Simulation summary

BEEF-vdW predicts that USbBi [P4/nmm] has a density of states within about 0.4 eV of the Fermi energy of 1.906 states/eV per atom and a largest atomic spin magnetic moment of 2.241 μB.

HSE06 hybrid DFT predicts that In4Au3SnBi [P3m1] has a density of states within about 0.4 eV of the Fermi energy of 0.313 states/eV per atom.

r2SCAN meta-GGA gives Cl_{O} (site 1 of 4) in Ba4Ru3O10 [Cmce] (1 in 20) a density of states within about 0.4 eV of the Fermi energy of 0.340 states/eV per atom, a spin polarization around the Fermi energy of -46.32 %, a total spin magnetic moment of the cell of 7 μB and a largest atomic spin magnetic moment of 1.073 μB.

HSE06 hybrid DFT predicts that V_{Zn}[0] in La5Ag2Zn [I4/mcm] (32-atom cell) has a density of states within about 0.4 eV of the Fermi energy of 0.930 states/eV per atom.

GGA-PBEsol predicts that La_{i}[0] in SrLa2AlO [P4/mmm] (30-atom cell) has a density of states within about 0.4 eV of the Fermi energy of 0.619 states/eV per atom.

HSE06 hybrid DFT gives MoRuCoAl9 [P1] a density of states within about 0.4 eV of the Fermi energy of 0.154 states/eV per atom, a spin polarization around the Fermi energy of -3.94 % and a largest atomic spin magnetic moment of 1.683 μB.

r²SCAN+SOC gives Zn_{Cu} in Au2CuIn2Sn [P-4m2] (1 in 4) a density of states within about 0.4 eV of the Fermi energy of 0.348 states/eV per atom.

HSE06 hybrid DFT gives RhPt2Cu8 [C2/m] a density of states within about 0.4 eV of the Fermi energy of 0.265 states/eV per atom.

HSE06 hybrid DFT predicts that TiW2MoAl12 [Pmm2] has a density of states within about 0.4 eV of the Fermi energy of 0.287 states/eV per atom.

HSE12s gives NbCrN [P4/nmm] a density of states within about 0.4 eV of the Fermi energy of 0.295 states/eV per atom.

BLYP gives V_{Mo}[0] (site 3 of 3) in W4Mo3CrC8 [Amm2] (32-atom cell) a density of states within about 0.4 eV of the Fermi energy of 0.315 states/eV per atom.

r²SCAN+rVV10 predicts that vanadium replacing Al in CsCl-type CoAl (1 in 16) has a density of states within about 0.4 eV of the Fermi energy of 0.602 states/eV per atom.